- Ba3Zn2NpO9 (P-3m1): r2SCAN field gradient Vzz (Zn) 0.60 ×10²¹ V/m², field gradient's asymmetry (Zn) 0.00, quadrupole coupling size (Zn) 1.77 MHz, highest NQR line (Zn) 0.531 MHz
- LaMg₄Cu (P6̄2m, #189): r2SCAN computed band gap 0.00 eV
- Ti3Cu4Si4 (Immm): r2SCAN mean Bader basin volume (Ti) 10.6 Å³, mean Bader basin volume (Cu) 13.0 Å³, mean Bader basin volume (Si) 16.3 Å³
- Fr₃AmSb₂O₆ (P3̄m1, #164): r2SCAN mean electron mass 3.20 m_e